According to ωB97M-V/SMD//B3LYP-D4, the aqueous cleavage of the Hf-O bond of Hf(OH)3-OAl(OH)2(H2O) (a cluster model of doped or mixed HfO2) by water (3 extra explicit H2O, pure water, hydrolysis reaction) (remark: this method missed its lab check; the metal has fewer neighbors than in many solids, so may react far more easily than its film; the metal may hold too few waters; ωB97M-V's barriers on metals are below measured ones; forms with a further bridge, which can be much lower, were left out) has a Gibbs energy barrier at 25 °C (largest rise from the reactants or any minimum reached first) of 55.0 kJ/mol and a log10 of the Eyring rate per bond in s⁻¹ (25 °C, in pure water) of 3.2.
According to LC-ωPBE-D3(BJ)/SMD//B3LYP-D4, the aqueous cleavage of the Si-H bond of Si-H on the dimer of a nine-atom cage cut from Si(100) and capped with H (a cluster model of silicon) by acid hydrolysis with H3O⁺ (direct reaction in 1 M etchant without forming an adduct, 3 extra explicit solvent waters) (remark: this method missed its lab check; probably too high, as the hydronium must stay beside the bond) has a Gibbs energy barrier at 25 °C (largest rise from the reactants or any minimum reached first) of 178.4 kJ/mol and a log10 of the Eyring rate per bond in s⁻¹ (25 °C, 1 mol/L of etchant) of -18.5.
At the LC-ωPBE-D3(BJ)/SMD//B3LYP-D4 level, Si-Si bond oxidation by H₂O₂ in water (silicon cluster model SiF₃-SiH(SiH₃)₂) (microsolvated by 3 additional H2O, c(etchant) = 1 mol/L, oxidation in multiple steps) (remark: this method missed its lab check) shows a Gibbs energy barrier at 25 °C (largest rise from the reactants or any minimum reached first) of 77.1 kJ/mol and a log10 of the Eyring rate per bond in s⁻¹ (25 °C, 1 mol/L of etchant) of -0.7.
At the ωB97M-V/C-PCM//B3LYP-D4 level, H₃O⁺-assisted Si–O bond cleavage by H₃PO₄ in the low-k organosilicate cluster model Si(CH₃)(OH)₂-OSiH₃ in aqueous solution (1 M pre-complexed etchant, +3 explicit H2O, associative route) (remark: this method missed its lab check) shows a Gibbs energy barrier at 25 °C (largest rise from the reactants or any minimum reached first) of 95.2 kJ/mol and a log10 of the Eyring rate per bond in s⁻¹ (25 °C, 1 mol/L of preassociated etchant) of -3.9.
At the ωB97M-V/C-PCM//B3LYP-D4 level, attack of two HF on the B–O bond of BF₂-OSi(OH)₃ (borosilicate glass cluster model) in water (explicit solvation by 3 extra waters, 1 molar etchant in preassociated form, associative channel, distinct from the lowest channel identified) (remark: this method missed its lab check; rough, as a constrained structure stands in for a saddle) shows a Gibbs energy barrier at 25 °C (largest rise from the reactants or any minimum reached first) of 79.5 kJ/mol.
According to ωB97M-V/C-PCM//B3LYP-D4, the aqueous-phase reaction of HF₂⁻ with Si(OH)₃-Si(SiH₃)₃ (Si cluster model) that breaks the Si-Si bond (with 3 extra explicit water molecules and 1 M etchant, via an associative route) (remark: this method missed its lab check) has a Gibbs energy barrier at 25 °C (largest rise from the reactants or any minimum reached first) of 49.0 kJ/mol and a log10 of the Eyring rate per bond in s⁻¹ (25 °C, 1 mol/L of etchant) of 4.2.
According to LC-ωPBE-D3(BJ)/SMD//B3LYP-D4, the aqueous cleavage of the W-O bond of WO2(OH)-OWO2OH (a cluster model of WO3) by F⁻ (3 further explicit waters, etchant at 1 mol/L, an alternative to the lowest path found, a path on which the metal first binds the new group) (remark: this method missed its lab check; the metal has fewer neighbors than in many solids, so may react far more easily than its film; the metal may hold too few waters; ωB97M-V's barriers on metals are below measured ones; forms with a further bridge, which can be much lower, were left out) has a Gibbs energy barrier at 25 °C (largest rise from the reactants or any minimum reached first) of 36.3 kJ/mol.
According to ωB97M-V/C-PCM//B3LYP-D4, the aqueous cleavage of the Si-Si bond of Si(SiH3)3-SiH3 (a cluster model of silicon) by OH⁻ (3 further explicit waters, etchant at 1 mol/L, associative path) (remark: this method missed its lab check) has a Gibbs energy barrier at 25 °C (largest rise from the reactants or any minimum reached first) of 51.6 kJ/mol and a log10 of the Eyring rate per bond in s⁻¹ (25 °C, 1 mol/L of etchant) of 3.8.
At the PBE0-D3(BJ)/SMD//B3LYP-D4 level, the aqueous-phase reaction of OH⁻ with SiH(SiH₃)₂-SiH₃ (Si cluster model) that breaks the Si-Si bond (1 M etchant, no further explicit water, associative path) (remark: this method missed its lab check; with so few waters the barrier may be far off) shows a Gibbs energy barrier at 25 °C (largest rise from the reactants or any minimum reached first) of 34.8 kJ/mol and a log10 of the Eyring rate per bond in s⁻¹ (25 °C, 1 mol/L of etchant) of 6.7.
At the ωB97M-V/SMD//B3LYP-D4 level, the Si-O bond of Si(OH)₃-OB(OH)₂ (model cluster of borosilicate glass) cleaved in water by HF with added HCl (1 M pre-complexed etchant, +3 explicit H2O, associative route) (remark: this method missed its lab check) shows a Gibbs energy barrier at 25 °C (largest rise from the reactants or any minimum reached first) of 51.4 kJ/mol and a log10 of the Eyring rate per bond in s⁻¹ (25 °C, 1 mol/L of preassociated etchant) of 3.8.
According to ωB97M-V/C-PCM//B3LYP-D4, the reaction of SiF₃-N(SiH₃)₂ (cluster model of silicon nitride) with acetic acid in water that cleaves the Si-N bond (with 3 extra explicit water molecules and 1 M etchant, via an associative route) (remark: this method missed its lab check; another of the molecules may react from a side branch more easily; ωB97M-V's Si-N barriers are far below those from measured etch rates) has a Gibbs energy barrier at 25 °C (largest rise from the reactants or any minimum reached first) of 55.7 kJ/mol and a log10 of the Eyring rate per bond in s⁻¹ (25 °C, 1 mol/L of etchant) of 3.0.
According to r2SCAN-D4/SMD//B3LYP-D4, the aqueous cleavage of the Si-N bond of Si(NH2)2(OH)-NHSiH3 (a cluster model of silicon nitride) by HF2⁻ (4 further explicit waters, etchant at 1 mol/L, associative path) (remark: this method missed its lab check; probably overstates the barrier, as another protonated group would leave first; ωB97M-V's Si-N barriers are far below those from measured etch rates) has a Gibbs energy barrier at 25 °C (largest rise from the reactants or any minimum reached first) of 61.6 kJ/mol and a log10 of the Eyring rate per bond in s⁻¹ (25 °C, 1 mol/L of etchant) of 2.0.
According to ωB97M-V/SMD//B3LYP-D4, Ge–O bond cleavage in Ge(OH)F₂-OSiH₃ (a cluster model of SiGe oxide) by HF in aqueous solution (3 additional explicit waters, etchant concentration 1 mol/L, associative mechanism, alternative to the lowest-energy path located) (remark: this method missed its lab check) has a Gibbs energy barrier at 25 °C (largest rise from the reactants or any minimum reached first) of 49.6 kJ/mol.
At the PBE0-D3(BJ)/SMD//B3LYP-D4 level, the wet-etch step in which HF and H₃O⁺ in water jointly break the Ge-O bond of the SiGe cluster model Ge(SiH₃)₃-OH (3 extra explicit H2O, preassociated etchant at 1 mol/L, alternative to the lowest path found, direct route, no adduct) (remark: this method missed its lab check; rough, as a constrained structure stands in for a saddle) shows a Gibbs energy barrier at 25 °C (largest rise from the reactants or any minimum reached first) of 41.6 kJ/mol.
According to ωB97M-V/SMD//B3LYP-D4, the aqueous cleavage of the Si-C bond of Si(OH)2F-CH3 (a cluster model of a low-k organosilicate) by F⁻ with NH4⁺ (3 further explicit waters, etchant at 1 mol/L, its parts already together, associative path) (remark: this method missed its lab check) has a Gibbs energy barrier at 25 °C (largest rise from the reactants or any minimum reached first) of 169.0 kJ/mol and a log10 of the Eyring rate per bond in s⁻¹ (25 °C, 1 mol/L of preassociated etchant) of -16.8.
At the ωB97M-V/SMD//B3LYP-D4 level, HF-induced cleavage of the Si-C bond of Si(OH)₃-CH₂F in water (cluster model of an as-deposited or plasma-treated low-k film) (with 3 extra explicit water molecules and 1 M etchant, via an associative route) (remark: this method missed its lab check) shows a Gibbs energy barrier at 25 °C (largest rise from the reactants or any minimum reached first) of 147.7 kJ/mol, a log10 of the Eyring rate per bond in s⁻¹ (25 °C, 1 mol/L of etchant) of -13.1 and a log10 of the second-order Eyring rate constant per bond in L mol⁻¹ s⁻¹ (25 °C, dilute limit) of -13.1.
At the LC-ωPBE-D3(BJ)/SMD//B3LYP-D4 level, Si-Si bond oxidation by H₂SO₅ in water (silicon cluster model SiH(OH)₂-SiH₃) (explicit solvation +3 H2O, 1 M etchant, components pre-bound, alternative to the lowest path located, stepwise oxidation) (remark: this method missed its lab check) shows a Gibbs energy barrier at 25 °C (largest rise from the reactants or any minimum reached first) of 99.3 kJ/mol.
At the ωB97M-V/C-PCM//B3LYP-D4 level, the aqueous cleavage of the Si-O bond of Si(OSiH3)3-OH (a cluster model of SiO2) by water (helped by H2PO4⁻) (3 further explicit waters, etchant at 1 mol/L, associative path) (remark: this method missed its lab check) shows a Gibbs energy barrier at 25 °C (largest rise from the reactants or any minimum reached first) of 52.3 kJ/mol and a log10 of the Eyring rate per bond in s⁻¹ (25 °C, 1 mol/L of etchant) of 3.6.
At the ωB97M-V/SMD//B3LYP-D4 level, Ti–O bond cleavage by F⁻ in the titanium silicate cluster model TiF₃-OSi(OH)₃ in aqueous solution (3 additional explicit water molecules, 1 M etchant, alternative to the lowest pathway found, incoming group binds to the metal first) (remark: this method missed its lab check; the vibrations don't confirm a saddle; the metal has fewer neighbors than in many solids, so may react far more easily than its film; the metal may hold too few waters; ωB97M-V's barriers on metals are below measured ones; forms with a further bridge, which can be much lower, were left out) shows a Gibbs energy barrier at 25 °C (largest rise from the reactants or any minimum reached first) of 46.5 kJ/mol.
According to r2SCAN-D4/SMD//B3LYP-D4, the Al(OH)₂(H₂O)-NH₂ + H₂O₂ reaction in water (Al–N bond oxidation, cluster model of AlN) (microsolvated by 3 additional H2O, c(etchant) = 1 mol/L, oxidation in multiple steps) (remark: this method missed its lab check; the metal has fewer neighbors than in many solids, so may react far more easily than its film; the metal may hold too few waters; ωB97M-V's barriers on metals are below measured ones) has a Gibbs energy barrier at 25 °C (largest rise from the reactants or any minimum reached first) of 101.2 kJ/mol and a log10 of the Eyring rate per bond in s⁻¹ (25 °C, 1 mol/L of etchant) of -4.9.
According to r2SCAN-D4/SMD//B3LYP-D4, the breaking of the Si-N bond in a cluster model of SiCN, SiF₃-N(CH₃)₂, on reaction with HF₂⁻ in the aqueous phase (with 3 extra explicit water molecules and 1 M etchant, via an associative route) (remark: this method missed its lab check; ωB97M-V's Si-N barriers are far below those from measured etch rates) has a Gibbs energy barrier at 25 °C (largest rise from the reactants or any minimum reached first) of 55.8 kJ/mol and a log10 of the Eyring rate per bond in s⁻¹ (25 °C, 1 mol/L of etchant) of 3.0.
At the ωB97M-V/SMD//B3LYP-D4 level, the aqueous cleavage of the In-O bond of In(OH)2(H2O)-OSn(OH)3 (a cluster model of an oxide of In, Ga, Zn or Sn, such as IGZO or ITO) by H2O2 (keeping its O-O bond) (3 additional explicit water molecules, 1 M etchant, alternative to the lowest pathway found, incoming group binds to the metal first) (remark: this method missed its lab check; the metal has fewer neighbors than in many solids, so may react far more easily than its film; the metal may hold too few waters; ωB97M-V's barriers on metals are below measured ones; forms with a further bridge, which can be much lower, were left out) shows a Gibbs energy barrier at 25 °C (largest rise from the reactants or any minimum reached first) of 57.3 kJ/mol.
According to ωB97M-V/SMD//B3LYP-D4, the aqueous cleavage of the Si-N bond of Si(NHSiH3)(OH)2-NHSiH3 (a cluster model of silicon nitride) by HF with H3O⁺ (3 further explicit waters, etchant at 1 mol/L, its parts already together, an alternative to the lowest path found, associative path) (remark: this method missed its lab check; rough, as a constrained structure stands in for a saddle; ωB97M-V's Si-N barriers are far below those from measured etch rates) has a Gibbs energy barrier at 25 °C (largest rise from the reactants or any minimum reached first) of 32.5 kJ/mol.
At the r2SCAN-D4/SMD//B3LYP-D4 level, the aqueous Si(OH)₂F-CH₂SiH₃ + H₃PO₄ reaction (Si-C cleavage, SiC or SiCO cluster model) (with 3 extra explicit water molecules and 1 M etchant, via an associative route) (remark: this method missed its lab check) shows a Gibbs energy barrier at 25 °C (largest rise from the reactants or any minimum reached first) of 141.8 kJ/mol and a log10 of the Eyring rate per bond in s⁻¹ (25 °C, 1 mol/L of etchant) of -12.0.
At the LC-ωPBE-D3(BJ)/SMD//B3LYP-D4 level, the wet-etch step in which HF and H₃O⁺ in water jointly break the In-N bond of the InN cluster model In(NH₂)₂(NH₃)-NHIn(NH₂)₂(NH₃) (3 extra explicit H2O, preassociated etchant at 1 mol/L, alternative to the lowest path found, direct route, no adduct) (remark: this method missed its lab check; the metal has fewer neighbors than in many solids, so may react far more easily than its film; the metal may hold too few waters; ωB97M-V's barriers on metals are below measured ones; forms with a further bridge, which can be much lower, were left out) shows a Gibbs energy barrier at 25 °C (largest rise from the reactants or any minimum reached first) of 100.4 kJ/mol.
At the LC-ωPBE-D3(BJ)/SMD//B3LYP-D4 level, the breaking of the Y-O bond in a cluster model of Y₂O₃, YF₂(H₂O)-OY(OH)₂(H₂O), on reaction with F⁻ in the aqueous phase (with 3 extra explicit water molecules and 1 M etchant, route where the new group first attaches to the metal) (remark: this method missed its lab check; the metal has fewer neighbors than in many solids, so may react far more easily than its film; the metal may hold too few waters; ωB97M-V's barriers on metals are below measured ones; forms with a further bridge, which can be much lower, were left out) shows a Gibbs energy barrier at 25 °C (largest rise from the reactants or any minimum reached first) of 37.9 kJ/mol and a log10 of the Eyring rate per bond in s⁻¹ (25 °C, 1 mol/L of etchant) of 6.2.
According to DLPNO-CCSD(T)/CBS//B3LYP-D4 plus ωB97M-V/SMD solvation, the Si-O hydrolysis step in acidic wet etching of SiO₂ (modeled by the SiF₃-OSiH₃ cluster) with aqueous H₃O⁺ (with 2 extra explicit water molecules and 1 M etchant, via an associative route) (remark: this method missed its lab check; probably too high, as the hydronium must stay beside the bond) has a Gibbs energy barrier at 25 °C (largest rise from the reactants or any minimum reached first) of 79.6 kJ/mol and a log10 of the Eyring rate per bond in s⁻¹ (25 °C, 1 mol/L of etchant) of -1.1.
At the ωB97M-V/C-PCM//B3LYP-D4 level, the breaking of the Ge-O bond in a cluster model of GeO₂, Ge(OH)₃-OGe(OH)₃, on reaction with OH⁻ in the aqueous phase (with 6 extra explicit water molecules and 1 M etchant, via an associative route) (remark: this method missed its lab check) shows a Gibbs energy barrier at 25 °C (largest rise from the reactants or any minimum reached first) of 21.6 kJ/mol and a log10 of the Eyring rate per bond in s⁻¹ (25 °C, 1 mol/L of etchant) of 9.0.
According to ωB97M-V/SMD//B3LYP-D4, the wet-etch step in which HF and H₃O⁺ in water jointly break the Si-N bond of the SiBN cluster model SiF₃-NHBH₂ (1 M pre-complexed etchant, +3 explicit H2O, associative route) (remark: this method missed its lab check; ωB97M-V's Si-N barriers are far below those from measured etch rates) has a Gibbs energy barrier at 25 °C (largest rise from the reactants or any minimum reached first) of 56.7 kJ/mol and a log10 of the Eyring rate per bond in s⁻¹ (25 °C, 1 mol/L of preassociated etchant) of 2.9.
At the r2SCAN-D4/SMD//B3LYP-D4 level, the aqueous cleavage of the Si-H bond of Si(OSiH3)(SiH3)2-H (a cluster model of silicon's native oxide) by acid hydrolysis with H3O⁺ (3 additional explicit waters, etchant concentration 1 mol/L, associative mechanism, alternative to the lowest-energy path located) (remark: this method missed its lab check; a structure keeps a stray imaginary mode; probably too high, as the hydronium must stay beside the bond) shows a Gibbs energy barrier at 25 °C (largest rise from the reactants or any minimum reached first) of 124.5 kJ/mol.
According to r2SCAN-D4/SMD//B3LYP-D4, aqueous Si–N cleavage of the SiF₃-NHSi(OH)₃ cluster model of SiN_x with water as the reactant and H₃PO₄ as the promoter (with 3 extra explicit water molecules and 1 M etchant, via an associative route) (remark: this method missed its lab check; ωB97M-V's Si-N barriers are far below those from measured etch rates) has a Gibbs energy barrier at 25 °C (largest rise from the reactants or any minimum reached first) of 57.4 kJ/mol and a log10 of the Eyring rate per bond in s⁻¹ (25 °C, 1 mol/L of etchant) of 2.7.
At the LC-ωPBE-D3(BJ)/SMD//B3LYP-D4 level, the aqueous oxidation of the Si-Sb bond of SiF3-SbH2 (a cluster model of antimony-doped silicon) by H2O2 (microsolvated by 3 additional H2O, c(etchant) = 1 mol/L, oxidation in multiple steps) (remark: this method missed its lab check) shows a Gibbs energy barrier at 25 °C (largest rise from the reactants or any minimum reached first) of 75.6 kJ/mol and a log10 of the Eyring rate per bond in s⁻¹ (25 °C, 1 mol/L of etchant) of -0.5.